Calculated properties

r²SCAN+rVV10 with HSE06 band edges gives P-4m2 CdZnTe2(100) [zincblende (110)] on F-43m ErNiSb(110) (remark: 4f levels left out) a ΔE_v (film relative to the substrate) of -1.23 eV and a ΔE_c (film relative to the substrate) of -0.10 eV. r²SCAN with HSE06 band edges predicts that a HfSi contact to ZnTe (110) (remark: this method failed a lab check: a barrier's change between two contacts on one III–V crystal; this method failed a lab check: a barrier's change between two nitrides or other such compounds on Si or Ge) has an electron Schottky barrier of 0.89 eV and a hole Schottky barrier of 1.07 eV.